Computed values

HSE06 ΔSCF on r2SCAN+rVV10 geometries run on In2O3(111) (bixbyite, hydroxylated, bridging OH: 3.4 nm⁻²), surface In atom (bonded to 5 O, and to O of the adsorbate; 1.4 Å below the adsorbate-free surface's top heavy atom; one of 2 alike) beside the adsorbed product of the step OH* + MeOH → OMe* + H2O, surface concentration Γ = 0.56 nm⁻² (remark: its calibration, in a metal, may not carry over; the product may have lower forms) finished: In 3d5/2 core-level binding energy (CLBE, from the surface's pre-adsorption vacuum level, aligned to one measured peak) = 448.45 eV
HSE06 ΔSCF on r2SCAN+rVV10 geometries run on bare (110) face of InP, surface In atom (bonded to 3 P, and to N of the adsorbate; 0.3 Å below the adsorbate-free surface's top heavy atom; one of 2 alike) beside the adsorbed product of the step N2H4 → NHNH2* + H* (N2H4 dissociates at a bond to H), surface concentration Γ = 0.68 nm⁻² (remark: its lab check passed, but had no case like this; its calibration, in a metal, may not carry over; the product may have lower forms) finished: In 3d5/2 core-level binding energy (CLBE, from the surface's pre-adsorption vacuum level, aligned to one measured peak) = 449.08 eV